Crystal, Case, Theory, Remark, Titanium 2p3/2 electron binding energy below the Fermi level after calibration against a single experimental peak [eV]
bare TiN(100), "surface Ti atom (bonded to 5 N, and to F of the adsorbate; 0.1 Å above the adsorbate-free surface's top heavy atom; one of 2 alike) beside reacted octafluorocyclobutane (split into C4F6 (on Ti) and 2 × F (on Ti)), coverage 0.86 per nm²", PBEsol ΔSCF on r2SCAN+rVV10 geometries, "its lab check passed, but had no case like this; its calibration, in a metal, may not carry over; other products may be lower", 455.48